Simulation summary

At the r²SCAN level, the neutral Si vacancy (V_Si) (next to 5 Si, 3 Ta and 2 W) in TaWSi4 (C2/m, No. 12) (calculated in a cell of 36 atoms) shows a mean radial displacement of the defect's first coordination shell (positive outward) of 0.016 angstrom and a maximum host-atom displacement of 0.085 angstrom.